DFT results

## O vacancy decorated with 2 H atoms near the amorphous La2O3/amorphous HfO2 interface, 0.5 Å from interface 1 on the amorphous HfO2 side
hybrid DFT (HSE06) results
remark: one site in one model; shallow levels aren't counted; the passivant doesn't stay bonded at the defect; includes a wider rearrangement of the stack; its depth differs with its charge
q(EF = E_VBM), a-La2O3: 4 e
most stable charge state when EF lies at the CBM of a-La2O3: -2 e

## oxygen-vacancy–hydrogen complex near the interface of an amorphous La2O3 film on amorphous SiO2, 6.0 Å from interface 1 on the amorphous SiO2 side
DFT (r2SCAN) results
remark: one site in one model; shallow levels aren't counted; the passivant doesn't stay bonded at the defect; includes a wider rearrangement of the stack; its depth differs with its charge
q(EF = E_VBM), a-La2O3: 3 e
most stable charge state when EF lies at the CBM of a-La2O3: -1 e